Simulation summary

Al₂PbGeI₂ (space group P3m1) | SCAN | mean density of states in a window of roughly ±0.2 eV centred on E_F 0.267 states/eV per atom
NiAl₂ (space group Immm), (0 0 1) face, 4.0 Å thick film | r2SCAN meta-GGA | mean density of states in a window of roughly ±0.2 eV centred on E_F 0.748 states/eV per atom
HfTiSe₄ (space group C2/m) | DFT-LDA | mean density of states in a window of roughly ±0.2 eV centred on E_F 0.227 states/eV per atom
CsCl-type LaHg, (1 1 0) face, 11.1 Å thick film | DFT (PBE) | mean density of states in a window of roughly ±0.2 eV centred on E_F 1.325 states/eV per atom
RuPt (space group P-6m2), (11-20) face, 5.5 Å thick film | DFT (PBEsol) | mean density of states in a window of roughly ±0.2 eV centred on E_F 1.684 states/eV per atom
WP2 (space group C2/m), (100) surface, 3.7 Å film | DFT (PBEsol) | mean density of states in a window of roughly ±0.2 eV centred on E_F 0.463 states/eV per atom
MoRu (space group P-6m2), (11-20) surface, 5.5 Å film | DFT (PBEsol) | mean density of states in a window of roughly ±0.2 eV centred on E_F 1.142 states/eV per atom
rutile VO2 (space group P42/mnm), (100) surface, 11.5 Å film | DFT (PBE) | mean density of states in a window of roughly ±0.2 eV centred on E_F 0.459 states/eV per atom | DOS spin polarization near E_F 96.52 % | largest local magnetic moment (spin contribution) 1.300 μ_B